Calculated properties

Compound; Symmetry; Theory; Result
MoNiB2; P2_1/m; r²SCAN; "molybdenum 4d density of states at the Fermi energy per eV per molybdenum atom 0.60; nickel 3d density of states at the Fermi energy per eV per nickel atom 0.25; boron 2p density of states at the Fermi energy per eV per boron atom 0.057"
NaBi3O4Cl2; Amm2; r²SCAN; "O quadrupolar coupling constant CQ (absolute value) 4.32 MHz; highest nuclear quadrupole resonance frequency of oxygen 1.29 MHz"
SrY4Mg5; P4/mmm; r²SCAN; "mean Sr Bader volume 24.6 Å3; mean Y Bader volume 24.4 Å3; mean Mg Bader volume 34.2 Å3"
VFeCo2; P4/mmm; r²SCAN; "Bader partial charge averaged over V sites 1.02 e; Bader partial charge averaged over Fe sites -0.07 e; Bader partial charge averaged over Co sites -0.48 e"
SrPd; Pnma; r²SCAN; "Im ε_inter at ħω = 3 eV 7.6; Im ε_inter at ħω = 5 eV 4.0"
LaCuGa11; C2/m; r²SCAN; "absorption cross section per unit volume of a small sphere in water from 400 to 700 nm 6.0 μm²/μm³; absorption cross section per unit volume of a small sphere in water from 700 to 1350 nm 1.6 μm²/μm³"
NbRh; P4/mmm; r²SCAN; "Im ε_inter at ħω = 3 eV 19; Im ε_inter at ħω = 5 eV 16"
Cs2EuCl5; Pnma; r2SCAN+rVV10; computed Eg (direct) 0.31 eV
Cu2MgAlTe4; I-42m; r2SCAN+rVV10; "Cu 3d orbital occupancy per atom 9.8; centre of gravity of the occupied Cu 3d states with respect to the Fermi energy -2.10 eV; Al 3p orbital occupancy per atom 1.8; Te 5s orbital occupancy per atom 1.8; centre of gravity of the occupied Te 5s states with respect to the Fermi energy -11.10 eV; Te 5p orbital occupancy per atom 4.7"
K2PdTe2; Immm; r2SCAN+rVV10; "band gap pressure coefficient -38.4 meV/GPa; computed V(dE_g/dV) 1.00 eV; computed aV (lowest direct gap) -0.61 eV; incompressibility K 25.9 GPa"
Zr2Mo; Cmcm; r²SCAN; "zirconium 4d density of states at the Fermi energy per eV per zirconium atom 0.80; molybdenum 4d density of states at the Fermi energy per eV per molybdenum atom 1.03"
Ca2Ir2InSn3; Cm; r²SCAN; N(EF) with SOC 0.39 per eV per atom
Li4RuPdGa2; P-4m2; r²SCAN; "plasma frequency 4.97 eV; RMS Fermi velocity 6.46 ×10⁵ m/s; resistivity–mean free path product (ρλ) 13.4 ×10⁻¹⁶ Ω m²; lowest plasma frequency ωp 4.54 eV; largest intraband plasma frequency 5.17 eV; figure of merit ρλ along the optimal transport axis 12.1 ×10⁻¹⁶ Ω m²"
C10H11NO8Zn; P21; r2SCAN+rVV10; "mean N Bader volume 10.6 Å3; mean H Bader volume 3.7 Å3; mean Zn Bader volume 9.0 Å3; mean C Bader volume 8.0 Å3; mean O Bader volume 15.5 Å3"
NaIF4; I4/mcm; r²SCAN; "mean Na Bader volume 9.1 Å3; mean I Bader volume 21.8 Å3; mean F Bader volume 15.4 Å3"
C13H13BrN2O2; P2_1; r2SCAN+rVV10; "electron mass parallel to the b-axis 1.1 m0; conduction-band effective mass along a 45 m0"
MgFeIn4; Pmma; r²SCAN; "Bader partial charge averaged over Mg sites 1.41 e; Bader partial charge averaged over Fe sites -0.42 e; Bader partial charge averaged over In sites -0.25 e"
NaSr3PdO6; R-3c; r²SCAN; "saturation magnetic polarisation Js 0.076 T; Fermi-level spin polarization -98 %"
La2(HPO3)3·H2O; C2/c; HSE; "computed Eg (direct) 7.25 eV; bandgap calculated with spin–orbit coupling (SOC) 7.22 eV"
K3LuSb2O6; P-3m1; r²SCAN; "Vzz(Lu) -3.89 ×10²¹ V/m²; asymmetry parameter η of the Lu EFG tensor 0.00; Lu quadrupolar coupling constant CQ (absolute value) 328 MHz; highest nuclear quadrupole resonance frequency of lutetium 70.3 MHz; Vzz(Sb) -31.7 ×10²¹ V/m²; asymmetry parameter η of the Sb EFG tensor 0.00"
Ba3AgGa2; Cmmm; r²SCAN; "barium 5d density of states at the Fermi energy per eV per barium atom 0.47; silver 4d density of states at the Fermi energy per eV per silver atom 0.017; gallium 4s density of states at the Fermi energy per eV per gallium atom 0.034; gallium 4p density of states at the Fermi energy per eV per gallium atom 0.51"
KSbF6; P42/mcm; r2SCAN shifted to the HSE06 gap; "energy at which direct absorption first reaches 1 per micrometre 8.03 eV; computed energy difference ΔE (absorption onset minus band gap) 0.32 eV; energy at which direct absorption first reaches 10 per micrometre 8.46 eV; direct absorption coefficient at 589 nm 0.00 per μm; limiting efficiency of a 0.5-micrometre-thick solar cell based on the direct absorption spectrum 0.0 %"
CuInCr4Se8; F-43m; r²SCAN; B0 76 GPa
FeSbSe; Pmn2_1; r²SCAN; average volume per atom 19 Å3/atom